{"formula": "calcium hafnium telluride Ca₂HfTe₄", "sg": "Cmmm, No. 65", "xc": "r2SCAN meta-GGA", "clamped-ion dielectric constant ε_∞ for polaron modeling": 7.24, "static dielectric constant used in the polaron calculation": 21.3, "average LO phonon energy [meV]": 20}
{"formula": "sodium lithium arsenide NaLi₂As", "sg": "P6₃/mmc, No. 194", "case": "start: r²SCAN", "xc": "GW (G₀W₀@r2SCAN)", "calculated band-gap energy [eV]": 2.00}